Formula  Symmetry  Theory  Elastic constant (C11) [GPa]  Elastic constant (C12) [GPa]  Elastic constant (C13) [GPa]  Elastic constant (C22) [GPa]  Elastic constant (C23) [GPa]  Elastic constant (C33) [GPa]
Sr₃Ag₂Zn₂  C2/m, monoclinic  DFT (r2SCAN)  47.7  25.5  22.8  46.2  27.9  46.1